Simulation summary

| compound | space group | theory | theoretical minimum vertical band gap [eV] |
|---|---|---|---|
| Be2 Se5 Zn3 | R3m | DFT-PBEsol | 1.855 |